First-principles data

With DFT (r2SCAN), we obtain for Na solute in NiSi [Pnma] (rich limits set by the pure elements or spontaneous vacancies, ignoring other compounds) (remark: not checked against measurements) an equilibrium activation energy for diffusion by the interstitial mechanism, relative to its most stable site (Ni-rich limit) of 4.86 eV and an equilibrium activation energy for diffusion by the interstitial mechanism, relative to its most stable site (Si-rich limit) of 3.91 eV.
Calculations on ThCr2Si2-type YIr2Si2 with LAK (remark: not checked against measurements) yield a ρ₀λ product along a (constant mean free path approximation) of 21.5 ×10⁻¹⁶ Ω m², a ρλ along the c axis at constant λ of 12.3 ×10⁻¹⁶ Ω m² and a direction-averaged ρ₀λ product (constant mean free path approximation) of 17.2 ×10⁻¹⁶ Ω m².
With rev-vdW-DF2, we obtain for Al(CH3)2F(ads) → Al(CH3)F(ads) + CH3(ads) on mixed-terminated (Al/Ni) NiAl(110) (remark: this method missed its lab check) a barrier height from the adsorbed reactant to the transition state of 0.26 eV and a transition-state energy relative to the gas-phase reactant of -1.02 eV.
Calculations on substitutional phosphorus on the oxygen site in MgO (charge -1, no free-carrier scattering, 1e20 defects/cm³, 300 K, relaxation-time approximation) with HSE06 (partly with r2SCAN force constants) + T-matrix and Boltzmann transport (remark: the same calculation in r2SCAN missed its lab check on dopants that give free carriers; the defect's scattering is probably a little low) yield a frequency below which phonons contribute 50% of κL of 4.9 THz and a mean free path below which phonons carry 50% of the heat of 38 nm.
With r2SCAN on r2SCAN+rVV10 geometries, we obtain for a surface W atom (bonded to 10 W, and to N of the adsorbate; 0.1 Å above the adsorbate-free surface's top heavy atom) beside intact adsorbed pyridine on bare W(110) surface (coverage 0.88 per nm²) a W Bader charge (ground state) of 0.41 e and a Bader charge of W with the core hole (hole charge included) of -0.16 e.
With HSE06 on r2SCAN+rVV10 geometries, we obtain for polar orthorhombic Hf0.5Zr0.5O2 whose cation sites are 12.5% La and 6.25% Ce, with 3.12% of the O sites vacant to compensate (stress-free, one quasi-random Hf13Zr13La4Ce2O62 cell, uniform polarization reversal through the tetragonal structure) (remark: not checked against measurements; the polar phase is strongly distorted; the tetragonal structure is distorted; the reversed state isn't stable) a barrier to reach the tetragonal phase of 7.5 meV per formula unit.
With harmonic transition-state theory on RPBE//rev-vdW-DF2, we obtain for CH2CH(O)CHC* + O* → CHCH(O)CHC* + OH* on Ir(111) (remark: a much lower path may exist) a log10 of the forward rate constant in s⁻¹ at 200 °C, per site at unit coverages of -1.2, a log10 of the forward rate constant in s⁻¹ at 300 °C, per site at unit coverages of 1.3, a log10 of the forward rate constant in s⁻¹ at 400 °C, per site at unit coverages of 3.1 and a log10 of the reverse rate coefficient in s⁻¹ per surface site at 300 °C, for unit coverages of the reacting species of 6.5.
Calculations on the adsorbed product of the step O-SiMe3* + ZrCl4 → O-ZrCl3* + SiMe3Cl (earlier: SiMe3(NMe2) binds at O-H and loses NMe2 as HNMe2) on OH-terminated α-cristobalite SiO2(101) bearing 4.9 single Si–OH groups per square nanometer (coverage 0.61 per nm²) with r2SCAN on r2SCAN+rVV10 geometries (remark: the product may have lower forms) yield an adsorbate-induced vacuum level shift relative to the adsorbate-free surface of 0.39 eV.